DFT results

With r2SCAN, we obtain for Ga4RuCo3 in Pmmm, #47 (remark: metallic, and in good metals electrons carry most of the heat) a B/G ratio of 1.79, a compressional wave velocity of 5.75 km/s, a sound velocity vT (shear mode) of 3.26 km/s, an average acoustic velocity of 3.62 km/s, a Debye temperature of 468 K and a lower limit of lattice thermal conductivity of 1.3 W m⁻¹ K⁻¹. With r2SCAN, we obtain for Cu8Mg3Sc in R3m, #160 (remark: metallic, and in good metals electrons carry most of the heat) a B/G ratio of 2.64, a compressional wave velocity of 5.15 km/s, a sound velocity vT (shear mode) of 2.58 km/s, an average acoustic velocity of 2.89 km/s, a Debye temperature of 356 K and a lower limit of lattice thermal conductivity of 0.98 W m⁻¹ K⁻¹. Calculations on MnLaBaN4 in P2_1/m, #11 with r2SCAN yield a B/G ratio of 2.55, a compressional wave velocity of 4.41 km/s, a sound velocity vT (shear mode) of 2.24 km/s, an average acoustic velocity of 2.51 km/s, a Debye temperature of 291 K and a lower limit of lattice thermal conductivity of 0.75 W m⁻¹ K⁻¹. With r2SCAN, we obtain for ScMgGa4 in Immm (remark: metallic, and in good metals electrons carry most of the heat) a B/G ratio of 1.61, a compressional wave velocity of 4.98 km/s, a sound velocity vT (shear mode) of 2.90 km/s, an average acoustic velocity of 3.22 km/s, a Debye temperature of 368 K and a lower limit of lattice thermal conductivity of 0.88 W m⁻¹ K⁻¹. Calculations on Al3Hf4C6 in P6_3/mmc, #194 with r2SCAN (remark: metallic, and in good metals electrons carry most of the heat) yield a B/G ratio of 1.22, a compressional wave velocity of 7.01 km/s, a sound velocity vT (shear mode) of 4.39 km/s, an average acoustic velocity of 4.83 km/s, a Debye temperature of 629 K and a lower limit of lattice thermal conductivity of 1.7 W m⁻¹ K⁻¹. With r²SCAN+U, we obtain for clinopyroxene FeCaGe2O6 a B/G ratio of 2.59, a compressional wave velocity of 5.98 km/s, a sound velocity vT (shear mode) of 3.02 km/s, an average acoustic velocity of 3.38 km/s, a Debye temperature of 438 K and a lower limit of lattice thermal conductivity of 1.3 W m⁻¹ K⁻¹. Calculations on Ca3Mn(SO4)2(OH)6·3H2O in P6_3/mmc, #194 with r²SCAN+U yield a B/G ratio of 1.84, a compressional wave velocity of 6.17 km/s, a sound velocity vT (shear mode) of 3.47 km/s, an average acoustic velocity of 3.86 km/s, a Debye temperature of 540 K and a lower limit of lattice thermal conductivity of 1.6 W m⁻¹ K⁻¹. With r²SCAN+rVV10, we obtain for Sn2Ca6NS in Fm-3m, #225 (remark: metallic, and in good metals electrons carry most of the heat) a B/G ratio of 1.52, a compressional wave velocity of 5.36 km/s, a sound velocity vT (shear mode) of 3.18 km/s, an average acoustic velocity of 3.52 km/s, a Debye temperature of 354 K and a lower limit of lattice thermal conductivity of 0.74 W m⁻¹ K⁻¹. Calculations on ZnIr6Co in C2/m, #12 with r2SCAN (remark: metallic, and in good metals electrons carry most of the heat) yield a B/G ratio of 1.95, a compressional wave velocity of 5.21 km/s, a sound velocity vT (shear mode) of 2.87 km/s, an average acoustic velocity of 3.20 km/s, a Debye temperature of 398 K and a lower limit of lattice thermal conductivity of 1.1 W m⁻¹ K⁻¹. Calculations on In3CuSc4 in P4/mmm, #123 with r2SCAN (remark: metallic, and in good metals electrons carry most of the heat) yield a B/G ratio of 1.94, a compressional wave velocity of 4.72 km/s, a sound velocity vT (shear mode) of 2.61 km/s, an average acoustic velocity of 2.91 km/s, a Debye temperature of 314 K and a lower limit of lattice thermal conductivity of 0.73 W m⁻¹ K⁻¹. With r2SCAN, we obtain for TlPdYb in P-62m, #189 (remark: metallic, and in good metals electrons carry most of the heat) a B/G ratio of 2.82, a compressional wave velocity of 3.02 km/s, a sound velocity vT (shear mode) of 1.48 km/s, an average acoustic velocity of 1.66 km/s, a Debye temperature of 176 K and a lower limit of lattice thermal conductivity of 0.42 W m⁻¹ K⁻¹. With r2SCAN, we obtain for Zr3CAs in Cmcm, #63 (remark: metallic, and in good metals electrons carry most of the heat) a B/G ratio of 1.61, a compressional wave velocity of 6.45 km/s, a sound velocity vT (shear mode) of 3.76 km/s, an average acoustic velocity of 4.17 km/s, a Debye temperature of 480 K and a lower limit of lattice thermal conductivity of 1.2 W m⁻¹ K⁻¹.